{"compound": "wurtzite beryllium monoxide", "system": "ε_biax = +1.2% in the (0001) plane", "method": "DFT (PBEsol)", "mean electronic relative permittivity": 3.127, "experiment": "unstrained BeO (wurtzite, P63mc): electronic permittivity 2.95"}